Calculated properties

Compound & Space group & Case & Functional & Remark & Result \\
\hline
hydroxylated α-cristobalite SiO2(101) with 4.9 single silanols per nm² & - & reaction O-Sn(NMe2)3* → O-SnH(NMe2)2* + MeN=CH2 (β-hydride elimination; following O-H* + Sn(NMe2)4 → O-Sn(NMe2)3* + HNMe2; the grafted Sn is bonded to one O of the surface), surface cell area 1.63 nm² & HSE06-D3(BJ)//r2SCAN+rVV10 & not checked against measurements; other bonds change too & reverse barrier (from the adsorbed products) 1.80 eV \\
Mo(110)-(2×1)-O (θ = 1/2, 3-fold hollow sites) & - & surface Mo atom (bonded to O and 10 Mo, and to C of the adsorbate; 1.1 Å below the adsorbate-free surface's top heavy atom) beside intact adsorbed 3-hexyne, surface coverage 0.89 nm⁻² & r2SCAN on r2SCAN+rVV10 geometries & a bond of the surface opens & Bader charge of Mo (ground state) 0.64 e; Bader charge of Mo (with the core hole, counting its charge) 0.18 e \\
amorphous-phase InGaZnO4 & - & O atom (bonded to 2 Ga and 1 Zn; 2.74 Å from the defect) at an O vacancy holding two H (charge 0; as two H on metals; the missing O was bonded to 1 In, 1 Ga and 1 Zn; nearest metals Ga at 1.8 Å, Zn at 2.2 Å, In at 2.3 Å, Zn at 2.8 Å and Ga at 3.6 Å) & r²SCAN & such values missed their lab check; a learned potential made the glass; includes a lasting rearrangement of the glass & quadrupole coupling C_Q of ¹⁷O 4.75 MHz; field-gradient asymmetry η 0.40 \\
4H-silicon carbide & - & Fe-for-Si substitution (Fe_Si), 4H polytype, charge -2, spin 2, on the hexagonal site of Si, about Cs symmetry, nucleus: C with 3 Si at 1.81 to 1.82 Å and 1 Fe at 2.05 Å, 2.05 Å from the atom with the most spin & r2SCAN on HSE06 geometries & sensitive to the k-mesh; in a test radical the isotropic part was over 25% off the all-electron value & isotropic ¹³C hyperfine coupling a 0.87 MHz; axial ¹³C hyperfine coupling b (A∥ = a + 2b) 1.68 MHz \\
hafnia & Pca21, #29 & N-for-O substitution (N_O), charge 0, spin 1/2, on the O site with 3 Hf at a mean 2.10 Å, about C1 symmetry, nucleus: O with 4 Hf at 2.13 to 2.24 Å, 2.78 Å from the atom with the most spin & r2SCAN on HSE06 geometries & the electron may be partly the host's own & quadrupole coupling eQVzz/h of ¹⁷O -1.59 MHz; net spin on the atom (in its Voronoi cell) 0.026 electrons \\
O vacancy near the amorphous Al2O3/amorphous SiO2 interface & - & 1.4 Å from interface 2 in a-SiO2, coordinated by 1 Al and 1 Si & HSE06 & one site in one model; not converged with the cell's size; this method missed its lab check; includes rebonding & mass-weighted displacement ΔQ between the charge states (+2/0) 28.4 amu^½ Å \\
the reaction CH2OH* → CHOH* + H* on Ir(211) & - & - & harmonic transition-state theory on r2SCAN+rVV10//rev-vdW-DF2 & the same calculation in rev-vdW-DF2 missed its lab check on barriers; no saddle, as the path falls straight to the products & log10 of the forward rate constant in s⁻¹ (200 °C) 12.0; log10 of the forward rate constant in s⁻¹ (300 °C) 12.1; log10 of the forward rate constant in s⁻¹ (400 °C) 12.2; log10 of the backward rate constant in s⁻¹ (300 °C, per site at unit coverages) 5.5 \\
Si(111), with one H on each top Si atom & - & ordered monolayer of the alkene C14H28 (Si-H* + R-CH=CH2 → Si-CH2CH2R*, R = dodecyl), 5.21 molecules per nm², 2 per cell & r2SCAN+rVV10 on rev-vdW-DF2 geometries & this kind of calculation missed its lab check; such changes were mostly too negative & change in work function on coating (the step in the vacuum level, with no band bending) -0.92 eV \\
gallium phosphide & - & native Ga interstitial (Ga_i), charge 0, spin 1/2, about Cs symmetry, nucleus: P with 5 Ga at 2.37 to 2.62 Å, 2.43 Å from the atom with the most spin, mean of 2 alike & PBEsol on HSE06 geometries & this charge is never the stable one; the state is in doubt; the isotropic part lacks core polarization; in a test radical the isotropic part was over 25% off the all-electron value & isotropic ³¹P hyperfine coupling a 183 MHz; axial ³¹P hyperfine coupling b (A∥ = a + 2b) 7.97 MHz \\
O vacancy near the amorphous ZrO2/amorphous Al2O3 interface & - & z = 4.2 Å into a-ZrO2 (z = 0 at interface 1), bonding neighbors: 3 Zr & r²SCAN & one site in one model; the glass itself may hold the carrier; the same calculation in HSE06 missed its lab check & transition level above valence band of amorphous ZrO2 (+1/0) 3.59 eV; transition level above valence band of amorphous ZrO2 (0/-1) 3.89 eV \\
decomposition of chemisorbed or physisorbed CH3C(CH2)NC(CH3)N to surface-bound CH3C(CH)NC(CH3)N and H on Al/Ni-terminated NiAl(110) & - & - & RPBE//rev-vdW-DF2 & - & activation barrier from the adsorbed reactant 1.07 eV \\
adlayer of atomic I on Si-terminated MnP-type RhSi(011) (axes b < a < c) & - & 1.58 nm² surface supercell & optB88-vdW//rev-vdW-DF2 & not checked against measurements & mean formation energy per adsorbate (0.6 per nm², against I2(g)) -1.44 eV; mean formation energy per adsorbate (2.5 per nm², against I2(g)) -1.47 eV; mean formation energy per adsorbate (3.8 per nm², against I2(g)) -1.50 eV; mean formation energy per adsorbate (5.1 per nm², against I2(g)) -1.48 eV; mean formation energy per adsorbate (6.3 per nm², against I2(g)) -1.40 eV; mean formation energy per adsorbate (7.6 per nm², against I2(g)) -1.33 eV \\